According to DFT (PBEsol), Ba2UAu2S5 (space group C2/m, #12) has a net moment of 0.2 μB per atom.
According to HSE06 hybrid DFT, Mn2AlB2 MAB phase (space group Cmmm, #65) (under biaxial strain of -1.2% in the (100) plane) has a net moment of 0.2 μB per atom.
At the rev-vdW-DF2 level, TiV2SSe5 (space group P3m1) shows a net moment of 0.2 μB per atom.
At the r2SCAN meta-GGA level, NbMnCoPt (space group Pmmm, #47) shows a net moment of 0.7 μB per atom.
At the DFT (PBEsol) level, MnRh2Pt6 (space group C2/m, #12) (remark: not the ground state) shows a net moment of 0.4 μB per atom.
According to r2SCAN meta-GGA, Mg2MnSe3 (space group Imm2) (spins parallel) has a net moment of 0.8 μB per atom.
At the mBEEF level, Pt3Ni3Cd2 (space group Pmmm, #47) shows a net moment of 0.3 μB per atom.
At the r2SCAN meta-GGA level, CoAg4Cu3 (space group P3m1) (+0.75% biaxial strain in the (10-10) plane) shows a net moment of 0.2 μB per atom.